DFT results

* Ba2CdSeO6 (space group Fm-3m): SCAN cell volume per atom 14 Å³/atom